Formula & Space group & Case & Functional & Remark & k$_{stretch}$(O–Ga) for the 2 nearest Ga neighbouring O or its starting site [eV/Å²] & Longitudinal spring constant between oxygen and its 3rd nearest gallium atom among the neighbors of its relaxed and initial positions [eV/Å²] & O–Ga bond-stretching force constant (4th closest Ga atom among the neighbours of O and of its original site) [eV/Å²] \\
\hline
zincblende gallium antimonide & F-43m & antimony-site oxygen (OSb), charge -1, O relaxed off the site & PBEsol & from a small supercell, whose images affect the defect strongly; the host's gap nearly or wholly closes in this functional; sensitive to a small gap between the defect's levels & 5.3 & 4.7 & 0.5 \\